{"formula": "Hf3Ge2", "sg": "P6_3/mmc, hexagonal", "xc": "PET-OMAD-S (machine-learned potential)", "average volume per atom [Å3/atom]": 21.6}
{"formula": "MgY4ScFe2", "sg": "R-3m, rhombohedral", "xc": "PBE", "magnetic moment per atom [μ_B/atom]": 0.31}
{"formula": "PbGe4S5", "sg": "I4/mmm, tetragonal", "xc": "vdW-DF-C09", "formation energy [eV atom⁻¹]": -0.55}
{"formula": "NaFeBr4", "sg": "P4/mmm, tetragonal", "xc": "SevenNet-l3i5 (machine-learned potential)", "average volume per atom [Å3/atom]": 32.7}
{"formula": "LISe", "sg": "R-3m, rhombohedral", "xc": "PBEsol", "remark": "doubtful", "directional harmonic mean hole mass ⟨1/m_h*⟩⁻¹ [mₑ]": 0.542}
{"formula": "Zn7S4Se3", "sg": "R3m, rhombohedral", "case": "+1.5% biaxial strain parallel to (0001)", "xc": "PBEsol", "calculated band gap [eV]": 1.39}
{"formula": "MgCoO2", "sg": "P3m1, trigonal", "case": "keeping the MgMnO2 lattice", "xc": "PET-OMat-S (machine-learned potential)", "arithmetic mean of the Voigt and Reuss shear moduli [GPa]": 39.59, "Young's modulus (Voigt–Reuss–Hill average) [GPa]": 103.8, "C11 [GPa]": 154.3, "C12 [GPa]": 78.47, "C13 [GPa]": 54.75, "C33 [GPa]": 141.9}
{"formula": "Sr4ZrSn3O12", "sg": "Pmmm", "case": "at 2 GPa", "xc": "PBEsol", "average volume per atom [Å3/atom]": 13.4}
{"formula": "ordered Ta0.2Nb0.8C", "sg": "P-6m2, hexagonal", "xc": "PET-OMat-S (machine-learned potential)", "K_0 [GPa]": 267}
{"formula": "CsInO2", "sg": "P63/mmc", "case": "at 16 GPa", "xc": "PBEsol", "remark": "without LO-TO splitting", "top zone-centre optical mode [cm⁻¹]": 533}
{"formula": "Cd2PI", "case": "two-dimensional (2D) nanosheet, keeping the Cd2AsI lattice", "xc": "HSE06", "calculated direct band gap [eV]": 1.321}
{"formula": "MoVP2Br2", "sg": "P-6m2, hexagonal", "case": "keeping the MoVP2Cl2 lattice", "xc": "rev-vdW-DF2", "average DOS within approximately ±0.2 eV of the Fermi level [states/eV per atom]": 0.878}